Calculated properties

1. SiCl3N(CH3)2(ads) → N(CH3)2(ads) + SiCl3(ads) on ZrSi2(021) (Si termination, axis order c < a < b): harmonic transition-state theory on RPBE//rev-vdW-DF2 (remark: a lower path, on which other bonds change too, may exist; only an estimate, as no saddle converged) log10 of the site-normalized backward rate constant in s⁻¹ at unit coverages, 300 °C -9.8, log₁₀ of the surface reaction probability per collision from the gas phase at 300 °C -24.3
2. Os adatom on Cu(110): r2SCAN+rVV10 (remark: this method missed its lab check on barriers; the adatom is metastable, as it's lower once it enters or rearranges the surface) surface exchange barrier 0.314 eV
3. HF* → F* + H* on Al-terminated Ni2Al3(10-11): optB88-vdW//rev-vdW-DF2 (remark: the same calculation in rev-vdW-DF2 missed its lab check) activation barrier relative to the adsorbed reactant 0.06 eV, transition-state energy relative to the gas-phase reactant -0.32 eV
4. amorphous Ga-Zn oxide (Ga:Zn = 1:5), Zn atom (bonded to 4 O; 2.98 Å from the defect) at an O vacancy holding two H (charge +2; as one H on metal and a hydroxyl; the missing O was bonded to 2 Ga and 1 Zn; nearest metals Ga at 1.7 Å, Zn at 2.0 Å, Ga at 2.9 Å, Zn at 3.0 Å and Ga at 3.3 Å): r2SCAN meta-GGA (remark: such values missed their lab check; a learned potential made the glass) ⁶⁷Zn NQCC (C_Q) 46.6 MHz, asymmetry parameter of the nuclear quadrupole interaction 0.42
5. hydroxylated α-Al2O3(0001) with 15.3 bridging OH/nm², reaction O-AlH2(NEtMe2)* + H2O → O-AlH(OH)(NEtMe2)* + H2 (co-reactant's ligand exchange; following O-H* + AlH3(NEtMe2) → O-AlH2(NEtMe2)* + H2; the grafted Al is bonded to one O and one OH of the surface), 1.37 nm² supercell: transition-state theory on ωB97M-V//r2SCAN+rVV10 (remark: r2SCAN+rVV10 missed its lab check on barriers; other bonds change too) log10 r (r in s⁻¹ per free site), from the gas phase at 1 Torr and 100 °C 2.2, log10 r (r in s⁻¹ per free site), from the gas phase at 1 Torr and 200 °C 2.4, log10 r (r in s⁻¹ per free site), from the gas phase at 1 Torr and 300 °C 2.5, log10 r (r in s⁻¹ per free site), from the gas phase at 1 Torr and 400 °C 2.6, log k (base 10, s⁻¹) referenced to the adsorbed state, T = 100 °C 3.8, log k (base 10, s⁻¹) referenced to the adsorbed state, T = 200 °C 5.8
6. cubic yttria (Ia-3), N–vacancy complex (NO–VY), charge 0, spin 1, on the Y site with 6 O at a mean 2.28 Å, about C1 symmetry, nucleus: Y with 5 O at 2.16 to 2.29 Å and 1 N at 2.70 Å, 2.7 Å from the atom with the most spin: DD-PBE0 on HSE06 geometries spin density integrated over the atom's Voronoi cell 0.020 electrons
7. amorphous gallium zinc oxide with an atomic Ga:Zn ratio of 1:1, O atom (bonded to 1 Ga and 2 Zn; 3.75 Å from the defect) at interstitial H (charge -1; as a hydroxyl; nearest metals Zn at 2.5 Å, Ga at 2.6 Å, Ga at 2.6 Å, Zn at 2.7 Å and Zn at 2.9 Å): r2SCAN meta-GGA (remark: such values missed their lab check; a learned potential made the glass; metals trap two of the electrons) electric quadrupole coupling constant C_Q of the O-17 nucleus 5.87 MHz, asymmetry parameter of the nuclear quadrupole interaction 0.40
8. 4H-SiC (P63mc), Ta on Si's site, 4H polytype, charge -1, spin 1, on the quasi-cubic site of Si, about C3v symmetry, nucleus: Ta with 5 C at 2.07 to 2.77 Å, part of the defect and with the most spin: PBEsol on HSE06 geometries (remark: transition-metal guests' couplings missed their lab check; much of the isotropic part may be the PAW potential's error; the PAW potential made test molecules' isotropic parts too large; the orbital term is left out, and may be large; the isotropic part lacks core polarization) A_iso(¹⁸¹Ta) -108 MHz
9. In2O3 in the amorphous state, O atom (bonded to 4 In; to 3 In without the defect; 3.50 Å from the defect) at interstitial H (charge -1; as a hydroxyl; nearest metals In at 2.5 Å, In at 2.7 Å, In at 2.8 Å, In at 2.9 Å and In at 2.9 Å): r2SCAN meta-GGA (remark: such values missed their lab check; a learned potential made the glass; it may ionize in a larger cell; metals trap two of the electrons, and in HSE06 such forms are almost never as stable as charge +1; includes a lasting rearrangement of the glass) electric quadrupole coupling constant C_Q of the O-17 nucleus -3.05 MHz, asymmetry parameter of the nuclear quadrupole interaction 0.39
10. Ga2O3 in the amorphous state, 72 Ga atoms, quenched structure 8, no defects: r2SCAN meta-GGA (remark: such values missed their lab check; a learned potential made the glass) average absolute nuclear quadrupole coupling constant C_Q of ⁷¹Ga across all sites 17.0 MHz, ⁷¹Ga QCC C_Q (mean magnitude over the 38 atoms with oxygen coordination number 4) 17.3 MHz, ⁷¹Ga QCC C_Q (mean magnitude over the 28 atoms with oxygen coordination number 5) 17.4 MHz, ⁷¹Ga QCC C_Q (mean magnitude over the 6 atoms with oxygen coordination number 6) 13.2 MHz
11. adsorbate-free Al(111) surface, ordered monolayer of the thiol C4H10S (R-SH → RS* + ½ H2, R = butyl), Γ = 3.63 molecules nm⁻², 1/cell: BEEF-vdW on rev-vdW-DF2 geometries (remark: this kind of calculation missed its lab check; such changes were mostly too negative; a thicker slab binds a little more weakly) coating-induced work function change -0.78 eV
12. PtAl2 (Fm-3m), Rh migration by the vacancy mechanism, on Al's site, paired with a vacancy of Al: r2SCAN meta-GGA net atomic charge of Rh from Bader analysis, lowest-energy state -1.31 e, μ(Rh) in the lowest-energy state 0 μB, ΔV_rel (ground state) -10.3 Å^3, shortest Rh–Al interatomic distance in the most stable configuration 2.57 Å, shortest Rh–Pt interatomic distance in the most stable configuration 2.90 Å
13. GeSe2 in the amorphous state, reaction Ge-Se + HCl → Ge-Cl + H-Se of one molecule with one Ge-Se bond, one 2.4-Å bond, selected as giving a low product energy, whose attacked Ge carries 4 Se and whose leaving Se carries 2 Ge set at 79° to the bond, molecule beside it prior to reaction: r2SCAN+rVV10 (remark: a learned potential made the glass) leaving-group distance d(Ge–Se_lg) at the attacked Ge 2.41 Å, distance between the attacked Ge and the Cl of the molecule 4.35 Å, distance d(Cl–H) between the molecule's Cl and the H being transferred 1.30 Å, distance between the leaving Se and the transferred H 2.51 Å
14. polar orthorhombic Hf0.5Zr0.5O2 doped with 3.12% Sr (cation-site basis) with both compensating (1.56%) and uncompensated (1.56%) vacancies on the O sites, stress-free, one Zr16Hf15SrO62 SQS, homogeneous ferroelectric reversal, oxygen shifting across the cation planes via the Pbcm phase: r2SCAN meta-GGA (remark: not checked against measurements) switching barrier E_b 155.3 meV per formula unit, E_reversed − E_initial (dopants fixed in place) 7.2 meV per formula unit, c-axis spontaneous polarization, half the polarization change on switching 67.1 μC cm⁻²
15. amorphous gallium zinc oxide with an atomic Ga:Zn ratio of 1:2, O vacancy holding one H (charge 0; as H on metal; the missing O was bonded to 4 Zn; nearest metals Zn at 1.5 Å, Zn at 1.6 Å, Zn at 1.8 Å, Zn at 2.4 Å and Zn at 3.5 Å): r2SCAN meta-GGA (remark: not checked against measurements; a learned potential made the glass; this form is never the stable one in HSE06) overall ESR hyperfine broadening from In, Ga and H nuclei (standard deviation σ) 5.4 mT, square root of the second central moment of the full EPR spectrum due to In, Ga and H hyperfine interactions without the nucleus contributing most 1.6 mT, effective fraction of the ~160-atom cell over which the spin is delocalised (participation ratio) 0.052
16. the reaction HCOOH* → HCO* + OH* on Ru(10-15) precovered with 1.2 dmbd per nm², 1.69 nm² cell, dmbd: 2,3-dimethylbutadiene: rev-vdW-DF2 (remark: this method missed its lab check on clean surfaces' barriers; an adsorbed state may be short-lived) activation barrier relative to the adsorbed reactant 0.42 eV
17. Si(001)-2×1 surface without adsorbates, band of the symmetric Ge-H stretch of GeH2 bonded to two Ge (one mode per cell) at the reacting site after the step Ge2H6(g) → Ge2H5* + H* (at the two atoms of one dimer (bare Ge and bare Ge)), 2.4 nm² surface cell: GGA-PBEsol (remark: the product may have lower forms) harmonic frequency 2041 cm⁻¹
18. hafnium nitride (Fm-3m), P at a vacancy trap on the Hf sublattice, P coordinated by 1 N: PBEsol on rescaled r2SCAN geometries (remark: not checked against measurements; the small cell strains the interstitial, raising its energy) interstitial P–vacancy binding energy without zero-point correction (positive = attractive) 2.86 eV, trapping energy of interstitial phosphorus at the vacancy (positive if trapping is favourable, including r2SCAN zero-point energy) 2.89 eV
19. hydroxylated wurtzite ZnO(0001) (5.6 bridging OH/nm²), surface Zn atom (bonded to 4 O, and to O of the adsorbate; 1.1 Å below the adsorbate-free surface's top heavy atom) beside adsorbed atomic O, coverage 0.92 × 10¹⁴ cm⁻²: r2SCAN ΔSCF on r2SCAN+rVV10 geometries (remark: the slab has an unscreened polarization field; the slab's own field lowers the top's lines by roughly 0.2 eV against the substrate's; a bond of the surface opens) Zn 2p3/2 CLS relative to the substrate component 0.27 eV, initial-state contribution to the Zn 2p3/2 core-level shift relative to the substrate peak -0.10 eV
20. hafnium silicate (I4_1/amd), F–Ti complex (FO–TiHf), q = 0, point group Cs: RPBE at r2SCAN's lattice bond length r(F–Si) in the defect centre 1.653 Å
21. amorphous gallium zinc oxide with an atomic Ga:Zn ratio of 2:1, H atom (neighbours Ga at 1.54 Å (which has 4 O); nearest O at 2.58 and 2.59 Å) at an O vacancy with one H 2.6 Å away (charge -1; as H on metal; the missing O was bonded to 3 Ga; the metals nearest to the vacant site are Ga at 1.4 Å, Ga at 1.6 Å, Ga at 2.2 Å, Ga at 3.4 Å and Zn at 3.4 Å): LAK on r2SCAN geometries (remark: such values missed their lab check, which had only other elements; a learned potential made the glass; metals trap two of the electrons) ²H quadrupole coupling C_Q (eQV_zz/h) 0.081 MHz, asymmetry parameter of the nuclear quadrupole interaction 0.01
22. ferroelectric orthorhombic hafnia, Si–vacancy complex (SiHf–VO), charge -3, spin 1/2, on the O site with 3 Hf at a mean 2.10 Å, about C1 symmetry, nucleus: Si with 2 O at 1.76 to 1.79 Å and 2 Hf at 2.59 to 2.83 Å, part of the defect and with the most spin: PBEsol on HSE06 geometries (remark: the electron may be partly the host's own) spin density integrated over the atom's Voronoi cell 0.249 electrons
23. V substituted at the Ta position in non-crystalline Ta50Si20N30, unweighted average over sites: RPBE on r2SCAN geometries (remark: not checked against measurements; a learned potential made the glass; sites were chosen for an easy hop of the host's atom) energy gained on bringing a Ta vacancy from far away to a neighbouring site -0.17 eV, E_m (hop into adjacent Ta vacancy) 1.25 eV, activation energy of the vacancy hop relative to that of Ta itself (difference in barriers minus vacancy binding) -0.40 eV
24. short-circuited Mo(110)/HfO2(001)/Mo(110) capacitor with a polar Pca2_1 film, 8 cation planes thick, bcc Mo strained to fit the film, abrupt single-domain model, polarization counted from cubic fluorite, with 1/2 N added for each outermost cation at its top interface, polarized toward the top interface, planes counted from the interface that the polarization points away from: r2SCAN+rVV10 (remark: not checked against measurements) average Bader charge of the cations in cation plane 1 2.44 e, average Bader charge of the cations in cation plane 2 2.66 e, average Bader charge of the cations in cation plane 3 2.66 e, average Bader charge of the cations in cation plane 4 2.66 e, average Bader charge of the cations in cation plane 5 2.66 e, average Bader charge of the cations in cation plane 6 2.66 e